Calculated properties

[ωB97M-V//ωB97X-D3(BJ)] gas-phase proton-transfer reaction TaCl2F3 + HCl → TaCl3F2 + HF (remark: this method missed its lab check on transition metals' reaction enthalpies): ΔH of reaction at 298 K = 32.5 kJ/mol, ΔG_rxn (100 °C, 1 bar) = 37.2 kJ/mol, ΔG_rxn (200 °C, 1 bar) = 38.6 kJ/mol, ΔG_rxn (300 °C, 1 bar) = 39.9 kJ/mol, ΔG_rxn (400 °C, 1 bar) = 41.2 kJ/mol
[ωB97M-V//ωB97X-D3(BJ)] gas-phase abstraction Ru(CH3)Cp(CO)2 + NH2 → Ru(CH2)Cp(CO)2 + NH3 (remark: this method missed its lab check on transition metals' reaction enthalpies): ΔH of reaction at 298 K = -31.2 kJ/mol, ΔG_rxn (100 °C, 1 bar) = -36.4 kJ/mol, ΔG_rxn (200 °C, 1 bar) = -37.8 kJ/mol, ΔG_rxn (300 °C, 1 bar) = -39.3 kJ/mol, ΔG_rxn (400 °C, 1 bar) = -40.8 kJ/mol
[ωB97M-V//ωB97X-D3(BJ)] homogeneous gas reaction in which Ni(CO)3 oxidatively adds PH3 to afford NiH(PH2)(CO)3 (remark: this method missed its lab check on transition metals' reaction enthalpies; a species has a lower, rearranged form): ΔH of reaction at 298 K = 46.3 kJ/mol, ΔG_rxn (100 °C, 1 bar) = 99.5 kJ/mol, ΔG_rxn (200 °C, 1 bar) = 113.9 kJ/mol, ΔG_rxn (300 °C, 1 bar) = 128.2 kJ/mol, ΔG_rxn (400 °C, 1 bar) = 142.2 kJ/mol
[PW6B95-D3(BJ)//ωB97X-D3(BJ)] abstraction MoF6(g) + GeH3(g) → MoF5(g) + GeH3F(g) (remark: the same calculation in ωB97M-V missed its lab check on transition metals' reaction enthalpies): ΔH of reaction at 298 K = -175.6 kJ/mol